First-principles data

[DFT (r2SCAN)] cubic Cs2AgAlCl6 (#225), Ge-on-Al substitution, sublattice concentration 1/4: substitution energy = 3.57 eV
[rSCAN] orthorhombic GaB2N3 (#44), O-on-N substitution (3-fold site), sublattice concentration 1/15 (remark: doubtful: it includes the strain energy of another functional's geometry): substitution energy = 0.69 eV
[DFT (r2SCAN)] LiF (Fm-3m), O substituting for F, 1 in 27: substitution energy = 5.02 eV
[DFT-PBE] cubic Ca3PCl3, C-on-P substitution, sublattice concentration 1/4: substitution energy = 4.79 eV
[SevenNet-0 (machine-learned potential)] monoclinic Hf2TiSnO8 (#3), As-on-O substitution (site 4 of 4), sublattice concentration 1/32: substitution energy = 6.43 eV
[DFT-PBEsol] Mg7ZnO8 (P2/m), F substituting for O (site 4 of 4), 1 in 16: substitution energy = 2.24 eV
[DFT (r2SCAN)] monoclinic sodium ferrite (NaFeO2) (#12), Pb-on-Na substitution, sublattice concentration 1/8 (remark: doubtful: it includes the strain energy of another functional's geometry): substitution energy = 2.92 eV
[SevenNet-l3i5 (machine-learned potential)] monoclinic In2GaAl3N6 (#8), O-on-N substitution (next to 3 Al and 1 In), sublattice concentration 1/18: substitution energy = -2.07 eV
[vdW-DF-cx] InGa2P3 (P3m1), Cd substituting for Ga (site 1 of 2), 1 in 8 (remark: doubtful: it includes the strain energy of another functional's geometry): substitution energy = 1.27 eV
[DFT-PBEsol] chalcopyrite CaGeN2, Sb-on-Ge substitution, sublattice concentration 1/8: substitution energy = 3.10 eV
[DFT-PBEsol] Cd2SSe (R3m), As substituting for S, under +0.5% of biaxial strain in the (0001) plane ({111} on the underlying cubic axes), 1 in 7: substitution energy = 2.23 eV
[PET-MAD-S 1.6 (machine-learned potential)] hexagonal SrCuSb (#194), As-on-Sb substitution, sublattice concentration 1/8: substitution energy = -0.22 eV
[DFT-PBE] orthorhombic NaSnP (#36), Ge-on-P substitution, +1% biaxial strain in the (10-10) plane (indexed on the ordered cell), 1 in 8: substitution energy = 1.22 eV
[DFT (LDA)] trigonal SnSi2Ge3 (#156), Ga-on-Sn substitution, sublattice concentration 1/4 (remark: doubtful: it includes the strain energy of another functional's geometry): substitution energy = -0.12 eV
[LAK] AlB2-type molybdenum diboride, C-on-B substitution, sublattice concentration 1/16: substitution energy = 2.09 eV
[DFT-PBEsol] rhombohedral lithium hexafluoroarsenate(V) (LiAsF6) (#148), Si-on-As substitution, sublattice concentration 1/4 (remark: doubtful: two programs disagree under PBEsol): substitution energy = -2.27 eV
[PET-OMat-S+D3(BJ) (machine-learned potential)] trigonal Bi3Te2Se (#156), Br-on-Se substitution (site 1 of 2), sublattice concentration 1/6: substitution energy = -0.36 eV
[DFT (LDA)] HfZrC2 (R-3m), Mo substituting for Zr, under +1% of biaxial strain in the (0001) plane ({111} on the underlying cubic axes), 1 in 8 (remark: doubtful: it includes the strain energy of another functional's geometry): substitution energy = 2.16 eV
[r²SCAN+rVV10] rhombohedral Mn2NF (#166), Cl-on-F substitution, sublattice concentration 1/7 (remark: not the ground state; doubtful): substitution energy = 2.03 eV
[DFT (r2SCAN)] tellurium-I, substitutional Sb atom, sublattice concentration 1/27 (remark: doubtful: it includes the strain energy of another functional's geometry): substitution energy = 0.06 eV
[DFT (r2SCAN)] cubic indium metal (In) (#229), substitutional Cd atom, sublattice concentration 1/32 (remark: doubtful: it includes the strain energy of another functional's geometry): substitution energy = 0.03 eV
[DFT-PBEsol] rhombohedral Na3AgO (#166), Cd-on-Ag substitution, sublattice concentration 1/7: substitution energy = -0.03 eV
[PET-MAD-S 1.6 (machine-learned potential)] monoclinic Pd2Al3 (#12), Au-on-Pd substitution, doped at 1 in 12, biaxially strained by -1.5% in the (11-20) plane: substitution energy = 0.93 eV
[SevenNet-0 (machine-learned potential)] monoclinic hafnium(IV) oxide, F-on-O substitution (4-fold site), sublattice concentration 1/16: substitution energy = 1.37 eV
[vdW-DF-cx] trigonal TiSi3C4 (#156), P-on-C substitution (site 4 of 4), sublattice concentration 1/16 (remark: doubtful: it includes the strain energy of another functional's geometry): substitution energy = 0.67 eV
[MACE-MPA-0 (machine-learned potential)] cubic BaZrO3 (Pm-3m), Ca substituting for Ba, 1 in 7: substitution energy = 0.59 eV
[DFT (LDA)] trigonal Li3Cl2Br (#156), Te-on-Br substitution (site 2 of 2), sublattice concentration 1/8 (remark: doubtful: it includes the strain energy of another functional's geometry): substitution energy = 3.62 eV
[DFT-PBEsol] cubic RbKTiCl6 (#216), vanadium-on-Ti substitution, sublattice concentration 1/4: substitution energy = 2.43 eV
[r²SCAN+rVV10] NbMoS2Se2 (P-6m2), In substituting for Nb, 1 in 4 (remark: doubtful: it includes the strain energy of another functional's geometry): substitution energy = 3.86 eV
[RPBE] tetragonal KMgP (#129), Ba-on-K substitution, sublattice concentration 1/8 (remark: doubtful: it includes the strain energy of another functional's geometry): substitution energy = 0.47 eV
[PET-OMat-S (machine-learned potential)] trigonal In3Ga5N8 (#156), Al-on-Ga substitution (site 3 of 5), sublattice concentration 1/15: substitution energy = -1.76 eV
[DFT-PBEsol] tetragonal Zr3Ag (#123), Zn-on-Ag substitution, doped at 1 in 8, biaxially strained by -1% in the (001) plane: substitution energy = -0.65 eV